| compound | space group | system | functional | result |
|---|---|---|---|---|
| Zn3RuY4 | P4/mmm | - | r2SCAN meta-GGA | hyperbolic window width 0.00 eV; mean imaginary part of the interband dielectric function from 800 to 2500 nm 20 |
| Cr3SrRb2H12 | R-3m | - | r2SCAN meta-GGA | volume 12.7 Å³ per atom |
| CaPd3Ga2 | P6/mmm | - | r2SCAN meta-GGA | imaginary part of the interband dielectric function at 0.5 eV 40; imaginary part of the interband dielectric function at 0.75 eV 35; imaginary part of the interband dielectric function at 1 eV 34; imaginary part of the interband dielectric function at 1.25 eV 39; imaginary part of the interband dielectric function at 1.5 eV 20; imaginary part of the interband dielectric function at 2 eV 14 |
| SnRbS3 | P-1 | - | r2SCAN+rVV10 | conduction-band effective mass 0.75 m_0 |
| Pt3CoSc4 | Pmmm | - | r2SCAN meta-GGA | magnetic moment per atom 0.00 μB per atom |
| In3AgCu2Mg3 | P-62m | - | r2SCAN meta-GGA | imaginary part of the interband dielectric function at 3 eV 7.3; imaginary part of the interband dielectric function at 5 eV 2.7 |
| CaAl2SiO4(OH)4 | I41/a | - | r2SCAN meta-GGA | conduction-band effective mass 0.50 m_0 |
| V3Fe2P6O24Te | P1 | - | r2SCAN+U | conduction-band density-of-states effective mass 16 m_0; effective density of states in the conduction band at room temperature 1.6e+21 cm^-3; spacing of the two lowest conduction bands in the spin channel of the CBM 0.02 eV; m*_DOS,h 17 m_0; effective density of states for holes at room temperature 1.7e+21 cm^-3; energy offset ΔE to the next same-spin valence band 0.04 eV |
| Ba5Ru2O10 | C2221 | - | r2SCAN meta-GGA | energy offset ΔE to the next same-spin valence band 0.00 eV |
| Y3Ni2Cu4 | C2/m | - | r2SCAN meta-GGA | plasma frequency 4.26 eV; Fermi velocity vF (rms) 4.10 ×10⁵ m/s; resistivity–mean free path product (ρλ) 12.3 ×10⁻¹⁶ Ω m²; minimum unscreened plasma frequency 3.59 eV; largest principal plasma frequency 4.77 eV; resistivity × MFP along the best axis 10.4 ×10⁻¹⁶ Ω m² |
| La2BaSi6 | P6/mmm | - | r2SCAN meta-GGA | single-crystal elastic constant C11 90.7 GPa; single-crystal elastic constant C12 74.0 GPa; single-crystal elastic constant C13 45.4 GPa; single-crystal elastic constant C33 121 GPa; single-crystal elastic constant C44 58.1 GPa |
| Ga2Mn2S5 | P-3m1 | - | r2SCAN+rVV10 | largest sphere-integrated spin magnetisation 4.26 μ_B |
| LiBiPt2O4 | P4/nmm | - | r2SCAN meta-GGA | Li–O nearest-neighbor distance 1.93 Å; Pt–O nearest-neighbor distance 2.03 Å; Bi–O nearest-neighbor distance 2.28 Å |
| ordered Hg0.75Cd0.25Cl2 | R-3m | - | r2SCAN+rVV10 | ΔE(VB1–VB2) 0.00 eV |
| RhLa4Se2S | P2/m | - | r2SCAN+rVV10 | occupation n_4p per Se atom 4.5; centroid of the occupied Se 4p PDOS (EF = 0) -4.06 eV; occupation n_3p per S atom 4.5; centroid of the occupied S 3p PDOS (EF = 0) -4.43 eV |
| Sc3Ru2Cu | P4/mmm | 99Ru Mössbauer spectrum | r2SCAN meta-GGA | isomer shift at Ru nuclei with respect to a metallic Ru absorber -0.10 mm/s; eQV_zz(Ru) 0.18 mm/s; zz component of the Ru electric-field-gradient tensor in its principal axis system 2.34 ×10²¹ V/m²; asymmetry parameter η of the Ru EFG tensor 0.00 |